Calculated properties

- SiH4 on bare CoSi2(111) terminated by a Si-Co-Si trilayer, molecular adsorbate, areal density 0.91 nm⁻²: r2SCAN+rVV10 (remark: not checked against measurements; at best metastable, as a reacted form is lower in r2SCAN+rVV10) adsorption energy (negative if bound) -0.20 eV
- gaseous BMe2(NMe2), name: (dimethylamino)dimethylborane: CCSD(T)//ωB97X-D3(BJ) (remark: not checked against measurements) adiabatic ionization energy 8.51 eV
- Al3Sc (space group Pm-3m), Ni migration by the vacancy mechanism, on Al's site, paired with a vacancy of Al: DFT (r2SCAN) (remark: not checked against measurements; activation energies built on it missed their lab check) migration barrier (in all three dimensions) 1.21 eV, top of the highest hop in which the guest moves (above the lowest guest-vacancy pair) 1.20 eV
- solid Y(diglyme)(hfac)3, molecular crystal, space group Pna21, 4 formula units per primitive cell, hypothetical packing copied from the Tb analogue: rev-vdW-DF2 mean Y-O bond length 2.411 Å, shortest intermolecular F-F contact 2.71 Å, shortest intermolecular F-H contact 2.49 Å, shortest intermolecular C-C contact 3.43 Å
- Li single atom + V_Se(top) in free-standing GaSe monolayer, transition-state structure for through-plane migration across the sheet: r2SCAN+rVV10 deformation energy of the sheet 1.08 eV
- near-interface Al_In defect in a-Al2O3/In2O3(001) (bixbyite), 3.7 Å inside the bixbyite In2O3 layer, measured from interface 1: DFT (r2SCAN) (remark: one site in one model; shallow levels aren't counted) stable charge across the gap of bixbyite In2O3 0.00 e
- amorphous In-Ga-Zn-O (In:Ga:Zn = 4:1:1), In atom (neighbours O at 2.12, 2.15, 2.15 and 2.26 Å; H at 1.79 Å; nearest metal Ga at 3.08 Å; 1.79 Å from the defect) at an O vacancy holding one H (charge +1; as H on metal; the missing O was bonded to 4 In; nearest metals In at 2.0 Å, In at 2.3 Å, In at 2.6 Å, In at 2.6 Å and In at 3.5 Å): r2SCAN ΔSCF (remark: not checked against measurements; a learned potential made the glass; without the cell's charged background, about 0.2 eV higher per unit of positive charge) core-level In 3d binding-energy shift (relative to its element's mean in the defect-free film) 0.09 eV
- •Si≡C3 defect near the interface of SiO2 on polar-face 4H-SiC in model 3, 0.6 Å into the 4H-SiC from interface 1, the Si face, (0001), of 4H-SiC against SiO2, total charge +1, reaction: Si-H + H on an anion → bare Si + H2: hybrid DFT (HSE06) (remark: one path at one site in one model; this method missed its lab check) energy of the transition state relative to the neutral dangling bond alone, H2 in the gas and a hole at the valence edge of 4H-SiC -1.20 eV, energy of the final state relative to the neutral dangling bond alone, H2 in the gas and a hole at the valence edge of 4H-SiC -1.66 eV